Simulation summary

crystal  space group  case  functional  remark  result
B-Ta2O5  C2/c  Nb on Ta's site  DD-RSH-CAM  this charge state isn't settled  distance between Nb and its nearest neighbor O in the -2 charge state 1.94 Å; displacement of Nb from the lattice site in charge state -2 0.09 Å
MgO  Fm-3m  Nb on Mg's site  HSE06  -  distance between Nb and its nearest neighbor O in the +3 charge state 1.99 Å; displacement of Nb from the lattice site in charge state +3 0.00 Å; distance between Nb and its nearest neighbor O in the +2 charge state 2.00 Å; displacement of Nb from the lattice site in charge state +2 0.00 Å; distance between Nb and its nearest neighbor O in the +1 charge state 2.11 Å; displacement of Nb from the lattice site in charge state +1 0.01 Å
α-Ga₂O₃  -  Nb atom occupying a Ga lattice site (Nb_Ga)  HSE06  -  distance between Nb and its nearest neighbor O in the +2 charge state 1.89 Å; displacement of Nb from the lattice site in charge state +2 0.00 Å; distance between Nb and its nearest neighbor O in the +1 charge state 1.90 Å; displacement of Nb from the lattice site in charge state +1 0.06 Å; distance between Nb and its nearest neighbor O in the 0 charge state 2.07 Å; displacement of Nb from the lattice site in charge state 0 0.02 Å
rutile SnO₂  -  Nb atom occupying a Sn lattice site (Nb_Sn)  DD-RSH-CAM  -  distance between Nb and its nearest neighbor O in the +1 charge state 1.98 Å; displacement of Nb from the lattice site in charge state +1 0.00 Å; distance between Nb and its nearest neighbor O in the 0 charge state 2.03 Å; displacement of Nb from the lattice site in charge state 0 0.01 Å